formula; space group; system; method; remark; D(E) averaged from about 0.4 eV below to about 0.4 eV above EF [states/eV per atom]
ordered LaIr2Sn1.5Ge0.5; P-4m2, no. 115; neutral Ge on the Sn site (Ge_Sn) (4-fold site), periodic cell with 30 atoms; PBEsol; -; 0.572
Ag3Te; Pm-3m, no. 221; -; HSE03; doubtful; 0.197